{"compound": "(010) orthorhombic Cr₄N surface", "space_group": "Fdd2", "system": "t_film = 9.2 Å", "method": "PBEsol", "⟨d_NN⟩ [angstrom]": 1.892, "extent of the slab's atomic coordinates along the surface normal [angstrom]": 8.008, "shortest interatomic distance [angstrom]": 1.827}
{"compound": "Cs4TlBi3", "space_group": "Pmm2", "system": "neutral Tl vacancy, 32-atom cell, from the pure elements", "method": "PBEsol", "formation energy [eV]": 0.7}
{"compound": "monoclinic ZnN₆", "space_group": "C2", "system": "Ge-on-N substitution (Ge_N) (site 6 of 8), 1 of 48 replaced", "method": "AM05", "calculated gap between the highest occupied and lowest unoccupied levels [eV]": 0.750}
{"compound": "CdZnSe2", "space_group": "R3m", "method": "r²SCAN", "ΔE_f [eV per atom]": -0.8}
{"compound": "monoclinic SrSnSeS", "space_group": "Cm", "method": "r²SCAN", "atomic volume [Å^3/atom]": 28}
{"compound": "(112̄0) trigonal PdNiIn₂Bi surface", "space_group": "P3m1", "system": "t_film = 8.9 Å", "method": "HSE06", "calculated energy band gap [eV]": 0.0}
{"compound": "tetragonal CrNi₂", "space_group": "I4/mmm", "method": "BLYP", "near-Fermi-level density of states (DOS, window half-width ≈ 0.2 eV) [states/eV per atom]": 1.122, "Fermi velocity averaged over the Fermi surface [10⁵ m/s]": 2.949}
{"compound": "orthorhombic Ti₄Pt₂SiGe₃", "space_group": "Amm2", "method": "PBEsol", "atomic volume [Å^3/atom]": 15}